DFT results

Crystal  Symmetry  Case  Functional  Density of states within about 0.2 eV of the Fermi energy [states/eV per atom]  Average band velocity magnitude at E$_{F}$ [10⁵ m/s]
MoRu  P4/mmm, tetragonal  lattice parameters set to NbRu values  MS2  1.674  3.863